Calculated properties

[rev-vdW-DF2] SiH2CH3 adsorbed on Si-terminated PtSi(011) (axes b < a < c) precovered with 4.4 PF3 per nm², 1.58 nm² surface supercell (remark: the layer rearranges into a lower form than its reference; the search may have missed a lower arrangement of the layer): shortest adsorbate-surface Si-Si bond length = 2.39 Å, intramolecular C–H bond length of the adsorbed species = 1.10 Å, intramolecular C–Si bond length of the adsorbed species = 1.88 Å, longest intra-adsorbate Si-H bond length = 1.50 Å
[HSE06-D3(BJ)//r2SCAN+rVV10 with a CCSD(T) cluster correction] amorphous SiO2 with 4.1 F per nm², etch step (*O)SiF3 + HF(g) + HF(g) → *OH + HF(g) + SiF4(g) (HF breaking the last Si-O back bond, with a second HF as the proton's relay; once the site has reacted with 2 HF), at the Si that starts bonded to F at 1.56, F at 1.57, F at 1.57 and O at 1.60 Å, whose 1.60 Å bond breaks, 1.45 nm² cell (remark: r2SCAN+rVV10 missed its lab check on barriers; one patch of a glass that a learned potential made; one site of one small amorphous model; the surface is metastable, as it has a lower form): intrinsic activation barrier (referenced to the adsorbed reactants) = 1.55 eV, relative TS energy (separated reactants = 0) = 0.66 eV, backward barrier from the surface-bound products = 1.12 eV
[PBEsol on r2SCAN+rVV10 geometries] free-standing 6-cation-layer (10-11) slab of hexagonal P-3m1 La2O3, indexing cell 3.9 × 3.9 × 6.1 Å, surface cell 2×1, HF coverage per face: 3 per 55 Å² (remark: not checked against measurements): surface energy σ (mean of both faces, relative to the crystal and free HF at 0 K) = -0.95 J/m², energy relative to bulk h-phase (P-3m1) and molecular HF at 0 K = -269.5 meV per cation, [E(slab + n HF) − E(bare slab) − n E(HF)]/n = -2.437 eV
[DD-RSH-CAM] zinc-blende BP (F-43m), Pt on B's site (remark: spin-orbit coupling matters here, and is left out; less sure for a partly filled d or f shell; a charge may not be stable): (+2/+1) defect level above the top of the valence band = 0.06 eV, (+2/+1) defect level below the bottom of the conduction band = 1.89 eV
[PBEsol on HSE06 geometries] wurtzite AlN (P63mc), C on N's site next to Li on Al's site, charge -2, spin 1/2, about C3v symmetry, nucleus: Li with 3 N at 1.99 to 2.00 Å and 1 C at 2.21 Å, part of the defect, 2.21 Å from the atom with the most spin: isotropic HFCC of ⁷Li = 7.54 MHz, ⁷Li dipolar hyperfine coupling T (A∥ = a_iso + 2T) = 3.99 MHz, e²qQ/h for ⁷Li = -0.24 MHz, spin density integrated over the atom's Voronoi cell = 0.073 electrons
[DD-PBE0 + transition-state theory with r2SCAN prefactors] interstitial H in amorphous In-Ga oxide (In:Ga = 1:1), 180-atom sample no. 4 (remark: a learned potential made the glass; the activation energy is too high, to judge by measurements): log10 D_eff [cm²/s] (T = 100 °C, EF = CBM, trapping at q = -1) = -21.1, log10 D_eff [cm²/s] (T = 200 °C, EF = CBM, trapping at q = -1) = -16.9, log10 D_eff [cm²/s] (T = 300 °C, EF = CBM, trapping at q = -1) = -14.1
[DD-PBE0 on HSE06 geometries] m-ZrO2, Ti_Zr-Si_Zr pair, charge -1, spin 1/2, about C1 symmetry, nucleus: O with 1 Si at 1.65 Å, 1 Ti at 2.03 Å and 1 Zr at 2.10 Å, 2.03 Å from the atom with the most spin: isotropic hyperfine interaction with the oxygen-17 nucleus = 2.60 MHz, uniaxial hyperfine constant b of the oxygen-17 nucleus (A∥ = a + 2b) = -1.05 MHz, ¹⁷O quadrupole coupling constant = 1.99 MHz, spin density integrated over the atom's Voronoi cell = 0.007 electrons
[harmonic transition-state theory on RPBE//rev-vdW-DF2] CH3OH* + I* → CH3O* + HI* over Mo(321) at an I precoverage of 5.4 per nm², 1.11 nm² surface supercell: 200 °C forward rate constant per site at unit coverages, log10(k/s⁻¹) = 8.4, 300 °C forward rate constant per site at unit coverages, log10(k/s⁻¹) = 9.2, 400 °C forward rate constant per site at unit coverages, log10(k/s⁻¹) = 9.8, log₁₀(k_−1/s⁻¹), reverse step, per site with θ = 1 for each reacting adsorbate, T = 300 °C = 5.3
[r²SCAN] GaAs (F-43m), substitutional Ga on the As site at the Ga core of the full 60° dislocation, Burgers vector 1/2⟨110⟩, line along ⟨110⟩, glide plane (111), core structure: glide set, with a 5/7 ring and a single period, one defect per 16.0 Å of line (remark: this method missed its lab check in Si): binding energy to the dislocation in charge state 0 (positive = attractive) = 1.12 eV
[ωB97M-V/C-PCM//B3LYP-D4] HF/HCl-induced Si–N scission in Si(CH3)3-NHSiH3 (a cluster mimicking SiCN) in aqueous medium, reactants plus 3 explicit H2O, preformed etchant complex conc. 1 M, direct non-adduct route (remark: this method missed its lab check; the change with temperature is unreliable; ωB97M-V's Si-N barriers are far below those from measured etch rates): lg(k/s⁻¹) per bond from Eyring theory at 80 °C and c(preassociated etchant) = 1 mol/L = 7.0
[DD-r2SCAN] 4H-SiC (P63mc), P_C-Al_Si pair, most stable configuration of each charge state (remark: not checked against measurements): P_min (q = 0), lowest principal value of the elastic dipole tensor Pij (P > 0 for expansion) = 18.6 eV, intermediate eigenvalue of the elastic dipole tensor in charge state 0 (positive for lattice expansion) = 23.0 eV, P1 in the 0 charge state (elastic dipole principal values ordered P1 ≥ P2 ≥ P3, positive for dilatation of the crystal) = 23.0 eV
[r2SCAN+rVV10] glassy Y2O3, one N2 molecule, at one cell's bottleneck, in a ring of 4 Y and 4 O atoms, centred 1.4 Å from the nearest atom of the undisturbed glass, closest contact N to O 2.30 Å (remark: not checked against measurements; a learned potential made the glass; bonds of the glass change; one of the path's saddles is unconfirmed, so the barrier may be too low; a lower path may be missing): bottleneck energy of the easiest permeation path through the glass, relative to the permeant in vacuum = 3.32 eV, diffusion activation energy ED (maximum along the most favourable pathway through the glass, measured from the most stable site) = 3.05 eV, permeation-barrier zero-point correction ΔE_ZPE = 0.06 eV
[HISS] an O vacancy in amorphous In-Al-Zn oxide (In:Al:Zn = 3:1:2), mean over sites (remark: a learned potential made the glass; not checked against measurements): minimum one-hop energy barrier for vacancy migration, charge +2 = 0.67 eV
[ωB97M-V/SMD//B3LYP-D4 with 12 explicit outer waters plus a DLPNO-CCSD(T) correction found without them] the aqueous equilibrium [Sn(C6H5O2)(H2O)2]⁺ ⇌ [Sn(C6H4O2)(H2O)2] + H⁺, ligand, in any protonation state: catecholate (remark: the same calculation in ωB97M-V/SMD missed its lab check; the method's mean absolute error on like measurements is 1.9 log units): −log₁₀ Ka (T = 25 °C) = 1.2
[optB88-vdW//rev-vdW-DF2] the reaction Al(CH3)3* → Al(CH3)2* + CH3* on Rh(111) precovered with 1.3 hfac per nm², 1.57 nm² cell, hfac: hexafluoroacetylacetonate (remark: the same calculation in rev-vdW-DF2 missed its lab check on clean surfaces' barriers; an adsorbed state may be short-lived): energy barrier for the surface reaction from the adsorbed initial state = 0.08 eV
[HISS] MgO (Fm-3m), Re on Mg's site, net spin 1 μB at charge +4 and 2 μB at charge +3 (remark: an unsure charge correction; this method missed its lab check): (+4/+3) defect level above the top of the valence band = 0.61 eV, (+4/+3) defect level below the bottom of the conduction band = 7.20 eV